Simulation summary

WC predicts that the (0001) surface of MnCo2 in P-3m1 (11.9 Å film) (remark: doubtful: it includes the strain energy of another functional's geometry) has a surface energy γ of 2.54 J/m².

DFT (LDA) predicts that the (100) surface of ZrTiPt2Si2 in Pmn21 (7.7 Å film) has a work function Φ of 4.44 eV.

DFT (PBEsol) gives Li₄BaP₂(110) surface in #141 (8.2-Å-thick slab) a surface energy γ of 0.79 J/m².

DFT (PBEsol) predicts that Ni₃Sb₄(001) surface in #12 (15.7-Å-thick slab) has an electronic density of states near the Fermi level (within about 0.2 eV) of 0.536 states/eV per atom.

DFT (r2SCAN) gives substitutional Pb on the Ti site (next to 1 C and 5 N) in Hf₂Ti₆CN₇ in #139 (1 out of 12) (remark: doubtful: it includes the strain energy of another functional's geometry) a substitution energy E_sub of 8.54 eV.

HSE03 predicts that YSc₄InN₆ in #5 has a calculated largest Eg near the Fermi energy of 1.605 eV and a calculated energy of the lowest unoccupied state relative to the highest occupied state of 1.605 eV.

rev-vdW-DF2 predicts that CsYHgSe₃ in #63 has a calculated bandgap energy of 1.43 eV. Experiment gives it a band gap of 2.54 eV (orthorhombic, single crystal, (001) face, measured on (001) crystal face).

DFT (r2SCAN) gives hcp Al(101̄0) surface (7.4-Å-thick slab) (remark: doubtful: it includes the strain energy of another functional's geometry) a surface energy γ of 0.88 J/m². As measured, Al (Fm-3m) has a mean surface energy of 0.98 J/m² (crystal-vapor).